Simulation summary

At the r2SCAN+rVV10 level, a shorted capacitor of wurtzite Al0.67Sc0.33N (0001) between Pt(111) electrodes (8 cation planes thick, ordered alloy with zigzag chains of the rarer cation, fcc Pt strained to fit the film, abrupt single-domain model, with Si in place of all the outermost cations at its top interface, polarized toward the top interface, at the interface that the polarization points away from) (remark: not checked against measurements; an electrode reconstructed) shows an areal density of contacts from the film's N to the electrode's Pt of 10.9 per nm², a shortest length of contacts from the film's N to the electrode's Pt of 2.09 Å, a mean length of contacts from the film's N to the electrode's Pt of 2.12 Å, an areal density of contacts from the film's Sc to the electrode's Pt of 14.5 per nm², a shortest length of contacts from the film's Sc to the electrode's Pt of 2.68 Å and a mean length of contacts from the film's Sc to the electrode's Pt of 3.32 Å.